Compound, Case, Theory, Remark, "log₁₀ of the equilibrium fractional surface coverage of the undissociated molecule at 250 °C, reactions excluded"
amorphous SiO2 with 4.1 OH per nm², "AlCl3 adsorbed on a full inhibitor layer of (dimethylamino)trimethylsilane (bound by SiMe3(NMe2) + H* → SiC3H9* + C2H7N; 2.8 per nm²), less one molecule per cell,, 1.45 nm² cell, gas at 10 Pa", transition-state theory on HSE06-D3(BJ)//r2SCAN+rVV10, not checked against measurements; one patch of a glass that a learned potential made; the slab has a lower form; with estimated vibrations, 0.0
clean Ru(0001) surface, "isopropoxodimethylaluminium adsorbed on a full inhibitor layer of acetylacetone (enol) (bound by Hacac → C5H7O2* + ½ H2; 2.5 per nm²), less one molecule per cell,, in-plane cell area 1.57 nm², pressure of the gas 10 Pa", transition-state theory on r2SCAN+rVV10, not checked against measurements; with estimated vibrations, 0.0